Simulation summary

silicon dangling bond back-bonded to three nitrogen atoms near the interface of Si$_3$N$_4$ on polar GaN faces, 5.1 Å into the amorphous Si3N4 from interface 2, the N face, (000-1), of GaN against Si3N4, total charge 0, reaction: Si-H + H′2 → Si-H′ + HH′ | HISS (remark: one path at one site in one model; not checked against measurements) | initial-state energy relative to the isolated neutral passivated site and gas-phase H$_2$ 0.43 eV | final-state energy E$_{FS}$ measured from the neutral passivated site and gas-phase H$_2$ at infinite separation 0.43 eV
an N dangling bond (backed by two Si and one Ga) near the interface of Si3N4 on the polar faces of Al0.25Ga0.75N, 1.1 Å into the amorphous Si3N4 from interface 1, the metal face, (0001), of Al0.25Ga0.75N against Si3N4, total charge 0, reaction: N-H + H′2 → N-H′ + HH′ | HISS (remark: one path at one site in one model; an end point may not be fully relaxed; the path dips below its start; not checked against measurements) | initial-state energy relative to the isolated neutral passivated site and gas-phase H$_2$ 1.97 eV